We ran HSEsol on the (100) surface of Cd2ZnSeTe2 [I-4m2] (6.6 Å film) and found that its VBM depth below vacuum is 5.78 eV. When the (001) surface of CuGaOS [P2_1/c, no. 14] (14.7 Å film) is calculated with HSE06 hybrid DFT, the VBM depth below vacuum is 5.63 eV. We ran HSE06 hybrid DFT on the (100) surface of Na2CrO4 [I-42m, no. 121] (5.5 Å film) and found that its VBM depth below vacuum is 7.42 eV. We ran r2SCAN meta-GGA on the (100) surface of TaIrO4 [C2/m, no. 12] (11.9 Å film) and found that its VBM depth below vacuum is 6.55 eV. When the (010) surface of TlInTiF6 [Cm, no. 8] (9.1 Å film) is calculated with r2SCAN meta-GGA, the VBM depth below vacuum is 6.74 eV. When the (100) surface of YSc4N5 [I4/m, no. 87] (3.6 Å film) is calculated with HSE06 hybrid DFT, the VBM depth below vacuum is 4.06 eV. We ran r2SCAN+D3(BJ)-ATM+SOC on a 2D form of W2S3Te [P2/m, no. 10] (2 layers) and found that its VBM depth below vacuum is 5.77 eV. We ran HSE06 hybrid DFT on the (100) surface of Rb2CrCl4 [I4/mmm, no. 139] (12.4 Å film) and found that its VBM depth below vacuum is 3.29 eV.